Calculated properties

Formula  Space group  Case  Method  Result
mercury zinc sulfide HgZn2S3  P6_3mc  -  PBE+D3  formation enthalpy -0.78 eV/atom
SnSiGe2  I-42d  -1.5% biaxial strain in the (001) plane  DFT-PBEsol  electron effective mass m* 0.12 m₀